Simulation summary

| Formula | Case | Functional | Mean Bader charge of La [e] | Mean Bader charge of Zr [e] | Mean Bader charge of O [e] |
|---|---|---|---|---|---|
| antipolar orthorhombic (Pbca) ZrO2 with La on 6.25% of the cation sites and compensating vacancies on 1.56% of the O sites, with the dopants filling adjacent cation planes in turn, normal to the polar phase's c axis | unstrained Zr30La2O63 supercell | r2SCAN+rVV10 | 2.11 | 2.69 | -1.35 |